According to r2SCAN, LiPb3 (I4/mmm) has an incompressibility of 39 GPa.
According to r²SCAN+rVV10, Cs15KTa8I48 (F-43m) has an incompressibility of 14 GPa.
According to r2SCAN, Be15CoO16 (Cm) has a mass density of 3.28 g/cm³, an energy above the convex hull of competing phases of 40 meV atom⁻¹ and an E_coh of 6.18 eV/atom.
At the r²SCAN0 level, CuSi23O48 (C2) shows a theoretical VBM–CBM gap of 3.29 eV.
According to RPA on RPBE's orbitals, for r²SCAN's lowest face, rock-salt ScS (Fm-3m) has a surface energy γ (RPA) of 0.77 J m⁻².
According to r2SCAN, a neutral V_Si center in BaSiN2 (Cmce) has a ΔM_tot per vacancy of 0.00 Bohr magnetons.
According to self-consistent phonons (a learned potential corrected by r²SCAN, on DFT's structure as the potential relaxed it when warm), tetragonal SrSnO3 (temperature: 300) has a degree of anharmonicity σ at room temperature from SCPH with a machine-learned potential corrected to r2SCAN, neglecting zero-point vibrations of 0.23.
At the r2SCAN level, Zr3NbSe8 (R-3m) (remark: the magnetic order is undecided) shows a net magnetic moment μ of 0.00 μ_B/atom.
At the r²SCAN+rVV10 level, MgGa2Te4 (P-3m1) shows a heat of formation of -0.55 eV/atom.
At the r²SCAN+rVV10 level, NaInSn2 (P2_12_12_1) shows a cell volume per atom of 29.5 Å³ per atom.
At the the study of doping limits (r²SCAN+rVV10, against HSE06's band edges) level, BeP2 (C2/c) shows an n-type Fermi-level pinning position below the conduction band edge of -0.91 eV and an E_pin(p-type) − E_VBM of -0.66 eV.
According to r2SCAN, a neutral V_Be center in Ca2BeN2 (P2_1/c) has a ΔM_tot per vacancy of 0.00 Bohr magnetons.
At the r²SCAN+rVV10 level, In2TeSe4 (C2/m) shows a heat of formation of -0.47 eV/atom.
According to r2SCAN, Pr3RuSi3 (C2/m) has an elongation of the Wulff polyhedron of 1.3, a flatness of the minimum-surface-energy crystal shape of 1.26, a fraction of the Wulff shape covered by the predominant {hkl} family of 36.4 %, a Wulff-shape surface energy Σγ_hkl A_hkl/ΣA_hkl of 1.03 J m⁻², a formation energy E_f of 5 nm NPs of -0.596 eV/atom and an equilibrium morphology sphericity of 0.88.
According to r2SCAN, LaAu (Cmcm) has an elastic shear modulus of 18 GPa and a tensile modulus of 50 GPa.
At the RPA on RPBE's orbitals, for r²SCAN's lowest face level, HfNbC2 (P4/mmm) shows a surface energy γ (RPA) of 1.90 J m⁻².
At the HSE06 level, AsSe2 (C2/m) shows a theoretical VBM–CBM gap of 0.68 eV.
At the HSE06 level, KBiMgCl6 (P-31c) shows a theoretical VBM–CBM gap of 4.95 eV.
According to r2SCAN, Au4SnP10 (R3m) has a net magnetic moment μ of 0.00 μ_B/atom.
According to r2SCAN, the dilute limit of As doping in TaNb4C4 (I4/m) has an enthalpy of solution of As substituting for C of 2.43 eV, an E_sol(As_C) at the solubility limit of 3.46 eV and a misfit volume of substitutional arsenic on the carbon sublattice of 13.1 Å³.
According to r²SCAN+U, ZnCoAl4O8 (F-43m) has an incompressibility of 212 GPa.
At the r2SCAN level, Ti3SnC4(221) (Pm-3m) shows a γ_surf of 1.49 J m⁻².
According to r2SCAN, Rh3Sn7 (Im-3m) has a mass density of 9.04 g/cm³, an energy above the convex hull of competing phases of 26 meV atom⁻¹, an E_coh of 4.21 eV/atom and an electronic density of states at the Fermi level N(EF) of 0.38 per eV per atom.
At the r²SCAN+rVV10 level, NbIn31Sb32 (P-43m) shows a largest local moment of 1.29 Bohr magnetons, a magnetisation μ0M of 0.00 T and an energy gain of the FM state over the most stable alternative spin configuration of -3 meV per magnetic atom.
According to HSE06, rhodochrosite (MnCO3) has a net magnetic moment μ of 0.00 μ_B/atom.
According to r²SCAN+rVV10, a neutral S vacancy in Ag2CdGeS4 (Pmn21) (S-rich) has an E_form of 1.75 eV.
According to r2SCAN, Sc4Bi3Te (Cmmm) has a surface energy of the most stable facet and termination of 0.45 J m⁻² and a Φ (lowest-energy face, lowest-energy termination) of 3.76 eV.
According to r²SCAN+rVV10, Ca3Al2O6 (R-3m) has an electron band mass of 0.46 mₑ.
At the r2SCAN level, a neutral V_Zn center in Ba3RhZn3 (Cmcm) (Zn-rich growth conditions) shows an E_form of 0.35 eV.
According to r2SCAN, Nb2WMo2(010) (Cmcm) (remark: on (010), nearest to Mo and Nb) has an Ea(H2O* dissociation, r2SCAN) of 0.29 eV, a r²SCAN co-adsorption energy of adjacent H2O fragments of -2.83 eV and a r2SCAN transition-state energy for H2O dissociation of -0.367 eV.
At the r2SCAN level, TiVB4 (Immm) shows a heat of formation of -0.94 eV/atom.
At the HSE06 with spin-orbit coupling where it matters, at 300 K level, TbMoB4 (Pbam) (remark: without spin-orbit coupling) shows a HSE06 density-of-states hole mass mdh of 1.10 mₑ.